Simulation summary

We ran DFT-r2SCAN on an In atom (with a share of the trapped electrons; neighbours O at 2.15, 2.17, 2.18 and 2.52 Å; nearest metal In at 2.77 Å; 2.07 Å from the defect) at an O vacancy holding one H (charge -1; as H on metal; the missing O was bonded to 2 In and 1 Ga; nearest metals In at 1.4 Å, In at 2.1 Å, Ga at 2.7 Å, Ga at 3.2 Å and Zn at 3.2 Å) in underdense amorphous InGaZnO$_4$ of density 5.53 g/cm³ (remark: not checked against measurements; a learned potential made the glass; it may ionize in a larger cell; metals trap two of the electrons, and in HSE06 such forms are almost never as stable as charge +1; without the cell's charged background, about 0.2 eV higher per unit of positive charge; with the core hole its sign may differ) and found that its In 1s XPS binding energy shift (initial-state approximation) referenced to the mean of all In sites in the defect-free film is 0.08 eV and its initial-state In 1s core-level binding energy shift relative to the same atom in the defect-free structure is -0.19 eV.